1. Sc/W co-doped tetragonal Hf₀.₅Zr₀.₅O₂ (P42/nmc) with 12.5% Sc and 6.25% W on the cation sites, stress-free, one quasi-random Hf13Zr13Sc4W2O64 cell: r2SCAN+rVV10 (remark: the tetragonal cell is distorted, and is tetragonal only on average) effective coordination number of Sc 6.0, mean bond length of Sc 2.137 Å, effective coordination number of Hf 6.3, mean bond length of Hf 2.118 Å, effective coordination number of Zr 6.6, mean bond length of Zr 2.148 Å
2. ZrO₂ in the tetragonal P42/nmc structure with Sc replacing 12.5% of the cations, charge-balanced by vacancies on 3.12% of the O sites, clamped to the polar phase's (001) plane at +2% biaxial strain, in its own lowest orientation, one quasi-random Zr28Sc4O62 cell: r2SCAN+rVV10 (remark: the tetragonal cell is distorted, and is tetragonal only on average) effective coordination number of Sc 6.0, mean bond length of Sc 2.121 Å, effective coordination number of Zr 6.4, mean bond length of Zr 2.132 Å, effective coordination number of O 3.3, mean bond length of O 2.134 Å